Calculated properties

Formula; Space group; Case; Functional; Remark; Result; observed
α-titanium aluminum carbide 312; -; B_C, 1 in 16; DFT (r2SCAN); -; "cell parameter a 3.075 Å; c 18.68 Å; mean dopant-site bond length (CN = 6) 2.174 Å; relative change in mean atomic volume 0.615 %"; -
lead sesquioxide; R-3; -; DFT (PBEsol); -; "cell parameter a 5.766 Å; c 17.43 Å; density 9.182 g/cm³; average nearest-neighbor distance 2.212 Å; shortest nearest-neighbor distance 2.180 Å"; Pb2O3 (monoclinic, P21/c): density 10.05 g/cm³
Mn3Fe4; R3; Ni_Fe (site 2 of 2), 1 in 20; DFT (r2SCAN); doubtful: the cells may be in different spin or electronic states, so their differences needn't come from the stated change; "cell parameter a 11.05 Å; c 2.545 Å; mean dopant-site bond length (CN = 8) 2.530 Å; relative change in mean atomic volume 14.35 %"; -
Y3Sb2Se; P-3m1; -; DFT (r2SCAN); -; "cell parameter a 4.294 Å; c 10.48 Å; density 5.845 g/cm³; average nearest-neighbor distance 3.018 Å; shortest nearest-neighbor distance 2.982 Å"; -
Co3Ga2Sn2; C2/m; -; DFT (r2SCAN); -; "cell parameter a 5.950 Å; b lattice parameter 11.86 Å; c 4.329 Å; density 8.793 g/cm³; average nearest-neighbor distance 2.495 Å; avg. distance from Sn to its 12 NNs 2.788 Å"; -
Ni12ZnSb3; P4/mmm; Ag substituting for Ni (site 3 of 5), 4.17% Ag; DFT (r2SCAN); -; "cell parameter a 3.738 Å; c 14.22 Å; mean dopant-site bond length (CN = 12) 2.668 Å; relative change in mean atomic volume 2.158 %"; -
Cd3ZnSe2Te2; Pm; In_Cd (site 2 of 3), 1 in 12; DFT (r2SCAN); -; "cell parameter a 7.268 Å; b lattice parameter 4.424 Å; c 7.626 Å; mean dopant-site bond length (CN = 4) 2.824 Å; relative change in mean atomic volume 1.227 %"; -
Ca2Pd6Sb3; P-62m; -; DFT (r2SCAN); -; "cell parameter a 7.675 Å; c 4.522 Å; density 7.803 g/cm³; average nearest-neighbor distance 2.700 Å; shortest nearest-neighbor distance 2.590 Å"; -